{"compound": "TiBrCl", "space_group": "P4/nmm", "system": "neutral Ti-on-Br antisite (TiBr), 24-atom cell, from the pure elements", "method": "MACE-MPA-0 (machine-learned potential)", "defect formation energy [eV]": 2.33}